Simulation summary

We ran TASK on r²SCAN geometries on the β polymorph of Ga2O3 (C2/m) with 6.3×10²⁰ thallium atoms per cm³ in place of 1.67% of its gallium atoms (uncharged dopants in a regular array, each next to 6 oxygen atoms, r2SCAN lattice as before doping, mirror-only site symmetry, SOC ignored) (remark: not checked against measurements; another form is close in energy, and other methods may prefer it) and found that its doping-induced energy shift of the bottom level of the split CB edge manifold is -0.149 eV, its unfolding weight of the lowest-energy CBM sublevel is 92 %, its shift of the second-lowest split CBM level upon doping is 1.100 eV and its spectral weight of the second-lowest level of the split conduction band edge is 8 %.

When a C atom (in C6H18N3Zr; bonded to 3 H and N; one of 6 alike) of the adsorbed product of the step O-H* + Zr(NMe2)4 → O-Zr(NMe2)3* + HNMe2 on hydroxylated monoclinic HfO2(-111), with 2.3 terminal OH and 2.3 bridging OH per nm² (coverage 0.76 per nm²) is calculated with PBEsol ΔSCF on r²SCAN+rVV10 geometries (remark: not checked against measurements; the product may have lower forms), the C 1s core-level shift (CLS) vs. gas-phase Zr(NMe2)4 C bonded to 3 H and N, mean of 8 alike atoms is -0.19 eV.

We ran PBE0-D3(BJ)/SMD//B3LYP-D4 with no outer waters and a literature proton hydration energy on the conversion of aqueous [CeF2(H2O)7]²⁺ to [CeF2(OH)(H2O)5]⁺ and H⁺ accompanied by loss of one H2O (remark: the same calculation in ωB97M-V/SMD missed its lab check; the method's mean absolute error on like measurements is 4.1 log units) and found that its −log₁₀ K_a (T = 25 °C) is -1.8.

When Ga2O3 (space group No. 167) (corundum structure, (0001)[2-1-10] shear, all other stress components relaxed) is calculated with r²SCAN, the ε_⊥ (normal to the slip plane) at shear strain γ = 15.1% is 1.4 %, the ε_⊥ (normal to the slip plane) at shear strain γ = 15.8% is 1.5 %, the ε_⊥ (normal to the slip plane) at shear strain γ = 16.2% is 1.6 %, the ε_⊥ (normal to the slip plane) at shear strain γ = 16.6% is 1.8 % and the ε_⊥ (normal to the slip plane) at shear strain γ = 17.5% is 2.8 %.

When an N atom (bonded to 2 C and Zr) of intact adsorbed ZrCp(NMe2)3 on bare α-Al2O3 (0001) substrate (coverage = 0.73/nm2) is calculated with PBEsol ΔSCF on r²SCAN+rVV10 geometries (remark: not checked against measurements; partly dissociated, with a bond stretched by over 18%; at best metastable, as a reacted form is lower), the N 1s chemical shift relative to N bonded to 2 C and Zr in gaseous cyclopentadienyltris(dimethylamido)zirconium, averaged over 3 such atoms is 0.08 eV.

When the (Al_Ga + Ge_Ga) complex in α-GaN (charge +1, atom: Al with 4 N at 1.88 to 1.94 Å, part of the defect) is calculated with r²SCAN, the QTAIM atomic charge of Al in the ground state is 2.41 e.

We ran r²SCAN+rVV10 on the reaction Y-O + NH3 → Y-NH2 + H-O of one molecule with one Y-O bond in a-Y2O3 (at a typical 2.21 Å Y–O bond (attacked Y with CN = 6 to O, leaving O bound to 4 Y, angles 94°, 106° and 132° to the bond), final state) (remark: a learned potential made the glass; other bonds change too; the attacked bond doesn't fully break) and found that its d(Y–O) between the attacked and leaving atoms is 2.45 angstrom, its Y–N_mol distance at the attacked Y is 2.50 angstrom, its d(N_molecule–H_transferred) is 3.62 angstrom and its distance between the leaving-group oxygen and the transferring hydrogen is 0.99 angstrom.

We ran rev-vdW-DF2 on CH3OH/Ir(100) and found that its nearest-neighbour O_ads–Ir_surf distance is 2.22 angstrom, its longest C-H bond length in the adsorbate is 1.10 angstrom, its length of the C–O bond in the adsorbed state is 1.45 angstrom and its length of the O–H bond in the adsorbed state is 0.98 angstrom.